Computed values

[PET-MAD-S 1.6 (machine-learned potential)] Pb4S3Se (space group R-3m), -2.4% uniaxial strain along [0001]: V/N = 27.3 Å3/atom